[optB86b-vdW on r2SCAN geometries] tantalum disilicide (space group P6₂22, no. 180), vacancy-mediated Sc diffusion, replacing tantalum, with a tantalum-site vacancy as its partner (remark: not checked against measurements): impurity–vacancy binding energy (positive if attractive) = 0.12 eV
[harmonic transition-state theory on r2SCAN+rVV10//rev-vdW-DF2] reaction Ti(N(CH3)2)3(Cp)* → Ti(CH3NCH2)(N(CH3)2)2(Cp)* + H* on Si-terminated C54-TiSi2(111) precovered with 4.4 I per nm², periodic surface cell of 1.82 square nanometres (remark: the same calculation in rev-vdW-DF2 missed its lab check on clean surfaces' barriers; may be too fast, as any rise to the separated fragments isn't counted): log10 kf(200 °C) in s⁻¹ = 4.4, log10 kf(300 °C) in s⁻¹ = 5.6, log10 kf(400 °C) in s⁻¹ = 6.4, log10 of the unblocked reaction probability per gas-surface encounter at 300 °C (no blocking by the layer) = -7.8
[harmonic transition-state theory on r2SCAN+rVV10//rev-vdW-DF2] Rh(211) surface reaction Rh(cyclo[CCH₂CH₂CHCHCH₂CH₂CH])* → Rh* + cyclo[CCH₂CH₂CHCHCH₂CH₂CH]* in the presence of 15.0 O per nm², periodic surface cell of 1.07 square nanometres (remark: the same calculation in rev-vdW-DF2 missed its lab check on clean surfaces' barriers; the surface itself rearranges; the layer rearranges into a higher form than its reference, and a lower one may exist; the search may have missed a lower arrangement of the layer; a lower path may have been missed; only an estimate, as no saddle converged; the slab's lower magnetic state isn't used): log₁₀(k_−1/s⁻¹), reverse step, per site with θ = 1 for each reacting adsorbate, T = 300 °C = 3.4
[r2SCAN+rVV10//rev-vdW-DF2] decomposition of surface-bound cyclopentadienyl into an adsorbed CCHCHCHCH ring and one hydrogen adatom on the silicon-terminated (110) face of Mo₅Si₃ (remark: the same calculation in rev-vdW-DF2 missed its lab check): transition-state energy relative to the adsorbed reactant = 0.77 eV
[DFT-HSE06] O vacancy with added F near the GeO₂/Ge(001) interface, in the amorphous GeO₂, 0.4 Å away from interface 1 (remark: one site in one model; a metastable level; this method missed its lab check): thermodynamic transition level ε(+1/0) relative to the Ge valence band maximum = 0.58 eV, thermodynamic transition level ε(0/-1) relative to the Ge valence band maximum = 0.50 eV
[PBE0-D3(BJ)//ωB97X-D3(BJ)] the gas-phase silylation Pt(CH3)2(cod) + SiHCl3 → Pt(SiCl3)(CH3)(cod) + CH4, cod: 1,5-cyclooctadiene (remark: not checked against measurements): 298 K enthalpy of the transition structure for elementary step 2 of 2 on the singlet PES relative to infinitely separated reactants = 23.0 kJ/mol
[DFT-HSE06] magnesium aluminate spinel, Gd_Mg (remark: a lower state may be missing; a further charge may be stable; this method missed its lab check): maximum stable charge state, q_max = 1 e, lowest charge state that is stable = 0.00 e
[DFT-PBEsol] OH-terminated amorphous InGaZnO₄ (6.9 OH nm⁻²), band of the bend of OH bonded to Ga (one mode per cell) at the reacting site before the step O-Si(SiCl3)Cl2* + H2O → O-Si(SiCl3)Cl(OH)* + HCl (earlier: Si2Cl6 binds at O-H and loses Cl as HCl; SiCl3 = trichlorosilyl), slab model with a cell area of 1.2 nm² (remark: not checked against measurements; one small patch, and a learned potential made the glass): IR intensity per cell from the dynamic dipole normal to the surface = 9.9 km/mol